At the r2SCAN+rVV10 level, the cubic LaMg<sub>2</sub>(100)/tetragonal barium titanate (100) interface (remark: this method failed a lab check: work of separation) shows a work of separation of 2.38 J m-2.

At the r2SCAN+rVV10 level, titanium nitride (001) in contact with N-terminated tungsten carbide-structured tantalum nitride (0001) shows a work of separation of 3.64 J m-2, a work of adhesion (capped at twice the metal surface energy) of 3.56 J m-2, an equilibrium contact angle of 0 deg and an interfacial distance of 1.91 Å.

At the r2SCAN+rVV10 level, the tungsten(110) [Im-3m]/rhombohedral NaErS<sub>2</sub>(10-14) interface (remark: this method failed a lab check: work of separation) shows a work of separation of 1.47 J m-2.

According to r2SCAN+rVV10, Fd-3m MgAl2O4(111) on R-3m MgB9N(0001) has a work of separation of 3.13 J m-2, a minimum interfacial distance of 1.61 Å and a dipole-induced potential shift at the interface of -3.60 eV.